Computed values

| formula | case | method | remark | mean CN_eff(Sc) | average Sc bond length [angstrom] | mean Bader charge qB of scandium [e] | Sc–Sc nearest-neighbour separation [angstrom] | smallest separation between scandium and a vacant oxygen site [angstrom] | average change in the vectors between bonded atoms far from any dopant [angstrom] |
|---|---|---|---|---|---|---|---|---|---|
| free-standing (100) slab of polar orthorhombic (Pca21) HfO2 with 6 cation layers | 2 Sc_Hf (top cation layer) + 1 V_O per 1×2 cell, cell area 51 Å², clean slab, polar axis ∥ [001] | r2SCAN+rVV10 | not checked against measurements | 4.0 | 1.985 | 2.04 | 3.69 | 2.39 | 0.01 |